Calculated properties

With harmonic transition-state theory on optB88-vdW//rev-vdW-DF2, we obtain for the reaction RhCl2* → RhCl* + Cl* on Al/Rh-terminated RhAl(110) precovered with 4.9 I per nm² (1.01 nm² cell) (remark: the same calculation in rev-vdW-DF2 missed its lab check on clean surfaces' barriers; the saddle has no imaginary mode on a rigid slab) a decadic logarithm of the forward rate coefficient in s⁻¹ at 200 °C of 10.2, a decadic logarithm of the forward rate coefficient in s⁻¹ at 300 °C of 10.6, a decadic logarithm of the forward rate coefficient in s⁻¹ at 400 °C of 11.0 and a common logarithm of the rate constant of the back reaction in s⁻¹ per site, at 300 °C and unit coverages of 6.0.

With harmonic transition-state theory on RPBE//rev-vdW-DF2, we obtain for the elementary step CH3N(C)CH2CNC* + * → CH3N(C)CHCNC* + H* on Co(0001) a decadic logarithm of the forward rate coefficient in s⁻¹ at 200 °C of 1.8, a decadic logarithm of the forward rate coefficient in s⁻¹ at 300 °C of 3.7, a decadic logarithm of the forward rate coefficient in s⁻¹ at 400 °C of 5.0 and a common logarithm of the rate constant of the back reaction in s⁻¹ per site, at 300 °C and unit coverages of 0.7.

Calculations on the reaction Ni(Me-amd)2* + O* → Ni(Me-amd)* + CH3NC(CH3)(O)NCH3* on Ni(111) (Me-amd: N,N'-dimethylacetamidinate) with harmonic transition-state theory on r2SCAN+rVV10//rev-vdW-DF2 (remark: the same calculation in rev-vdW-DF2 missed its lab check on barriers; its magnetic state may differ from rev-vdW-DF2's; only an estimate, as no saddle converged) yield a log₁₀(k1/s⁻¹), forward step, per site with θ = 1 for each adsorbed reactant, T = 200 °C of -11.2, a log₁₀(k1/s⁻¹), forward step, per site with θ = 1 for each adsorbed reactant, T = 300 °C of -6.8, a log₁₀(k1/s⁻¹), forward step, per site with θ = 1 for each adsorbed reactant, T = 400 °C of -3.8 and a common logarithm of the rate constant of the back reaction in s⁻¹ per site, at 300 °C and unit coverages of 3.8.

Calculations on the reaction cyclo[C(CH2CH3)CH2CH2CH2CH2]* → cyclo[C(CH2CH3)CH2CH2CH2CH]* + H* on Al-terminated NiAl(100) with harmonic transition-state theory on rev-vdW-DF2 (remark: this method missed its lab check on barriers) yield a decadic logarithm of the forward rate coefficient in s⁻¹ at 200 °C of 4.3, a decadic logarithm of the forward rate coefficient in s⁻¹ at 300 °C of 5.9, a decadic logarithm of the forward rate coefficient in s⁻¹ at 400 °C of 7.1 and a common logarithm of the rate constant of the back reaction in s⁻¹ per site, at 300 °C and unit coverages of -0.3.

With harmonic transition-state theory on r2SCAN+rVV10//rev-vdW-DF2, we obtain for the reaction Ru(EtCp)2* + O* → Ru(EtCp)* + cyclo[C(CH2CH3)(O)CHCHCHCH]* on Ru(0001) precovered with 7.5 O per nm² (surface cell area 1.59 nm²) (remark: the same calculation in rev-vdW-DF2 missed its lab check on clean surfaces' barriers; the path may rise further; only an estimate, as no saddle converged; may be too fast, as any rise to the separated fragments isn't counted) a log₁₀(k1/s⁻¹), forward step, per site with θ = 1 for each adsorbed reactant, T = 200 °C of -1.7, a log₁₀(k1/s⁻¹), forward step, per site with θ = 1 for each adsorbed reactant, T = 300 °C of 0.8 and a log₁₀(k1/s⁻¹), forward step, per site with θ = 1 for each adsorbed reactant, T = 400 °C of 2.6.

Calculations on SiI2OCH(CH3)2* dissociation into CH3CH(CH3)O* and SiI2* on the Si/Ti-terminated Ti5Si3(0001) surface with harmonic transition-state theory on r2SCAN+rVV10//rev-vdW-DF2 (remark: the same calculation in rev-vdW-DF2 missed its lab check on barriers; run without spin, with rev-vdW-DF2's change with spin added; the program warned about an electronic state; the saddle has no imaginary mode on a rigid slab) yield a decadic logarithm of the forward rate coefficient in s⁻¹ at 200 °C of 0.3, a decadic logarithm of the forward rate coefficient in s⁻¹ at 300 °C of 2.6, a decadic logarithm of the forward rate coefficient in s⁻¹ at 400 °C of 4.1 and a common logarithm of the rate constant of the back reaction in s⁻¹ per site, at 300 °C and unit coverages of -7.9.

With harmonic transition-state theory on RPBE//rev-vdW-DF2, we obtain for the reaction Ir(cod)(Cp)* → Ir(cyclo[CCH2CH2CHCHCH2CH2CH])(Cp)* + H* on Ir(211) precovered with 7.7 NH per nm² (1.82 nm² cell, cod: 1,5-cyclooctadiene) (remark: an adsorbate's ring lies on the surface, and has nearly left its metal; may be too fast, as any rise to the separated fragments isn't counted; the reactant is unbound in this method, so this means little) a decadic logarithm of the forward rate coefficient in s⁻¹ at 200 °C of 13.0, a decadic logarithm of the forward rate coefficient in s⁻¹ at 300 °C of 13.1 and a decadic logarithm of the forward rate coefficient in s⁻¹ at 400 °C of 13.1.

Calculations on the reaction Ni(CH2CHCH2)(Cp)* → Ni(cyclo[CCHCHCHCH])(CH2CHCH2)* + H* on Ni-terminated δ-Ni2Si(100) (axes b < a < c) precovered with 22.9 Ni per nm² (surface cell area 1.05 nm²) with harmonic transition-state theory on r2SCAN+rVV10//rev-vdW-DF2 (remark: the same calculation in rev-vdW-DF2 missed its lab check on clean surfaces' barriers; may include the slab's own magnetism; an adsorbate's ring lies on the surface, and has nearly left its metal; an adsorbed state may be short-lived; the program warned about an electronic state; may be too fast, as any rise to the separated fragments isn't counted) yield a decadic logarithm of the forward rate coefficient in s⁻¹ at 200 °C of 6.2, a decadic logarithm of the forward rate coefficient in s⁻¹ at 300 °C of 7.4 and a decadic logarithm of the forward rate coefficient in s⁻¹ at 400 °C of 8.2.

Calculations on the reaction Al(hfac)I2* → Al(hfac)I* + I* on Al/Cu-terminated θ-CuAl2(101) (hfac: hexafluoroacetylacetonate) with harmonic transition-state theory on rev-vdW-DF2 (remark: this method missed its lab check on barriers) yield a decadic logarithm of the forward rate coefficient in s⁻¹ at 200 °C of 10.9, a decadic logarithm of the forward rate coefficient in s⁻¹ at 300 °C of 11.1, a decadic logarithm of the forward rate coefficient in s⁻¹ at 400 °C of 11.3, a common logarithm of the rate constant of the back reaction in s⁻¹ per site, at 300 °C and unit coverages of 5.2 and a log10 of the reactive uptake coefficient per gas-surface collision at T = 300 °C of 0.0.

Calculations on the HfF* → Hf* + F* step on the (100) surface of HfN with mixed Hf/N termination with harmonic transition-state theory on rev-vdW-DF2 (remark: this method missed its lab check on barriers) yield a decadic logarithm of the forward rate coefficient in s⁻¹ at 200 °C of -1.3, a decadic logarithm of the forward rate coefficient in s⁻¹ at 300 °C of 1.0, a decadic logarithm of the forward rate coefficient in s⁻¹ at 400 °C of 2.6 and a common logarithm of the rate constant of the back reaction in s⁻¹ per site, at 300 °C and unit coverages of 6.6.

Calculations on iodine transfer from adsorbed SiI3N(C(CH3)(NCH3))(CH3) to the Co/Si-terminated CoSi2(110) surface leaving adsorbed SiI2N(C(CH3)(NCH3))(CH3) with harmonic transition-state theory on RPBE//rev-vdW-DF2 (remark: a lower, chelated state may have been missed; the saddle has no imaginary mode on a rigid slab; DFT didn't follow the whole path; the reactant is unbound in this method, so this means little) yield a decadic logarithm of the forward rate coefficient in s⁻¹ at 200 °C of 11.5, a decadic logarithm of the forward rate coefficient in s⁻¹ at 300 °C of 11.7 and a decadic logarithm of the forward rate coefficient in s⁻¹ at 400 °C of 11.8.

Calculations on the reaction Rh(MeCp)(chd)* → Rh(MeCp)* + chd* on Rh(211) precovered with 7.9 NH per nm² (1.78 nm² cell, chd: 1,3-cyclohexadiene) with harmonic transition-state theory on rev-vdW-DF2 (remark: this method missed its lab check on clean surfaces' barriers; DFT didn't follow the whole path; may be too fast, as any rise to the separated fragments isn't counted) yield a decadic logarithm of the forward rate coefficient in s⁻¹ at 200 °C of -4.7, a decadic logarithm of the forward rate coefficient in s⁻¹ at 300 °C of -1.5, a decadic logarithm of the forward rate coefficient in s⁻¹ at 400 °C of 0.7 and a log10 of the probability of reaction per impinging gas molecule at 300 °C, provided the layer does not block it of -10.8.